Calculated properties

rVV10 gives Mo2Pt2Se7Te (P3m1) a calculated bandgap of 0.00 eV.

Measurements on unstrained SiC (4H, P63mc) find a band gap of 3.3 eV. vdW-DF-C09 predicts that 27R-SiC (under uniaxial strain of +3% in the [1-100] direction, other dimensions fixed) has a calculated bandgap of 1.79 eV.

In experiments on unstrained NiWO4 (wolframite, P2/c), the band gap is 2.97 eV. hybrid DFT (HSE06) gives monoclinic NiWO4 (+1.5% biaxial strain in (010), no Poisson relaxation) (remark: not the ground state) a calculated bandgap of 3.67 eV.

hybrid DFT (HSE06) predicts that Al4N3P (I-42m) (same cell size and shape as Ga4N3P) has a calculated bandgap of 1.94 eV.

DFT (LDA) predicts that B5AlN4As2 (P3m1) has a calculated bandgap of 0.00 eV.

rMS-RPBEl predicts that BaAg2PtAu (I4mm) (on the lattice of BaMg2PtAu) has a calculated bandgap of 0.00 eV.

PBEsol+D3(BJ) predicts that GeC (Imm2) (remark: doubtful: the gap is so narrow that the bands may be crossed or inverted) has a calculated bandgap of 0.12 eV.

HSE06+D3 gives TaS2H (R3m) a calculated bandgap of 2.83 eV.